Simulation summary

With PBEsol, we obtain for cubic Ge in Fd3̄m (in tension along [221], other stresses relaxed) (remark: not checked against measurements) an engineering strain corresponding to the ideal tensile strength of 17.5 %.